First-principles data

| Crystal | System | Theory | Remark | Switching barrier [meV per formula unit] | Energy of the reversed state relative to the start, with the dopants left in place [meV per formula unit] | Spontaneous polarization (half the charge switched along c) [μC/cm²] |
|---|---|---|---|---|---|---|
| polar orthorhombic (Pca21) Hf0.5Zr0.5O2 with Ce on 18.8% of the cation sites | stress-free, one quasi-random Hf13Zr13Ce6O64 cell, uniform polarization reversal with oxygen crossing the cation planes, through Pbcm | PBEsol | not checked against measurements | 138.1 | 2.3 | 74.2 |